DFT results

At the r²SCAN+rVV10 level, SrZnP2 (space group I-4m2) shows a formation enthalpy of -0.7 eV/atom.
At the PBEsol level, tetragonal Zr3GeO8 (space group I-42m, tetragonal) shows a formation enthalpy of -3.1 eV/atom.
According to r²SCAN+rVV10, monoclinic Si3Cl4F4 (space group Cc, monoclinic) has a formation enthalpy of -2.2 eV/atom.
According to r2SCAN, orthorhombic Li4RhGe (space group Immm, orthorhombic) has a formation enthalpy of -0.4 eV/atom.
According to r²SCAN+D4, rhombohedral PtHfSe2S2 (space group R-3m, rhombohedral) has a formation enthalpy of -1.1 eV/atom.
According to HSE06, trigonal HfZnP2 (space group P3m1, trigonal) has a formation enthalpy of -0.7 eV/atom.
According to r2SCAN, tetragonal KInTe2 (space group I4/mcm, tetragonal) has a formation enthalpy of -0.9 eV/atom.
According to r²SCAN+rVV10, monoclinic Ba2Cd2SbAs2 (space group C2/m, monoclinic) has a formation enthalpy of -0.9 eV/atom.
At the r2SCAN level, tetragonal ordered MgSn0.5Si0.5P2 (space group I-4, tetragonal) shows a formation enthalpy of -0.5 eV/atom.
At the HSE06 level, rhombohedral PdSnS (space group R3, rhombohedral) shows a formation enthalpy of -0.6 eV/atom.
According to r2SCAN, orthorhombic Re2BeB (space group Cmcm, orthorhombic) has a formation enthalpy of -0.2 eV/atom.
At the r²SCAN+rVV10 level, Ag2ZnTeI2 (space group Pmn21) shows a formation enthalpy of -0.3 eV/atom.
According to PBE, ScRhSn (space group Pnma) has a formation enthalpy of -0.8 eV/atom.
As measured, PbI2 (trigonal, P-3m1) has a formation enthalpy of -175.5 kJ/mol (298 K). At the r²SCAN+rVV10 level, PbI2 (space group C2/m) shows a formation enthalpy of -0.7 eV/atom.
At the r2SCAN level, trigonal Ni2Ir7C (space group P-3m1, trigonal) shows a formation enthalpy of 0.1 eV/atom.
According to r²SCAN+rVV10, orthorhombic sodium magnesium phosphate (space group Pca2_1, orthorhombic) has a formation enthalpy of -2.7 eV/atom.